DFT results

Task: estimate the DFT-PBEsol result for neutral V(Sn) in ordered Sn1.5Ge1.5N4 in R-3m (28-atom cell) (remark: doubtful).
Answer: total magnetization of the cell 3.999 Bohr magnetons

Q: What does DFT (LDA) give for a neutral Mo-on-S antisite (site 2 of 10) in W4MoS10 in Cm (30-atom cell)?
A: The total magnetization of the cell is 2 Bohr magnetons and the maximum spin magnetic moment on a single atom is 1.703 Bohr magnetons.